crystal; space group; system; method; energy of formation [eV]
W3MoN4; P3m1; neutral W vacancy (site 3 of 3), 32-atom cell, from the pure elements; PBE; 1.4
Zn2RuLi; #225; neutral Va_Zn center, vs. pure elements, 32 atoms/cell; SevenNet-0 (machine-learned potential); 1.9